DFT results

Al0.875Ga0.125As0.1875P0.8125/In0.0625Al0.9375As0.375P0.625 on GaP(110) by HSE06 with spin–orbit coupling -> electron barrier from the first layer into the second -0.084 eV, hole barrier from the first layer into the second -0.208 eV, calculated first layer's gap 1.999 eV, calculated second layer's gap 1.707 eV
Zn0.6875Cd0.3125S0.75Se0.25/GaAsSb (Sb content 18.75%), pseudomorphic on GaAs(110) by HSE06 with spin–orbit coupling -> hole barrier from the first layer into the second -1.622 eV, calculated first layer's gap 2.415 eV, calculated second layer's gap 1.042 eV
orthorhombic SrSn(010)/hexagonal RhTe(10-10) interface by r2SCAN+rVV10 -> work of separation 1.05 J/m², shortest distance across 3.13 Å, contact potential -2.67 eV
tetragonal Na4OI2(001) with a cubic HfN(100) overlayer by r2SCAN+rVV10 with HSE06 band edges (remark: this method failed a lab check: a barrier's change between two metals on one substrate) -> electron barrier 0.12 eV, hole barrier 3.61 eV
Pmc21 AlGaN2(100) [wurtzite (11-20)] on Pmc21 InGaN2(010) [wurtzite (10-10)] by r2SCAN+rVV10 with HSE06 band edges -> valence offset (film less substrate) -0.36 eV, conduction offset (film less substrate) 2.44 eV
amorphous SiO2/predominantly crystalline HfO2 with an oxide layer of 75% zirconium and 25% yttrium by r2SCAN with HSE06's opening (remark: a learned potential made the glass) -> calculated slab gap 4.957 eV
Pd2Ge/AlGaN2(10-10) contact by r²SCAN -> interface energy 2.00 J/m²
VZn3/AlSb(001) contact by r2SCAN with HSE06 band edges (remark: this method failed its lab check) -> electron barrier 1.23 eV, hole barrier 0.34 eV
cubic NbN(100)/cubic CdSe(100) interface by r2SCAN+rVV10 -> shortest distance across 2.66 Å, interface dipole -0.94 eV
TaN(10-10) (P-6m2)/rhombohedral InSe(0001) interface by r2SCAN+rVV10 -> shortest distance across 3.27 Å, interface dipole 0.02 eV
I4/mmm SrGa4(101) on P63/mmc WS2(0001) by r2SCAN+rVV10 -> shortest distance across 3.00 Å, interface dipole -1.89 eV
NiZn/3C-SiC(100) contact by r²SCAN -> interface energy 1.78 J/m²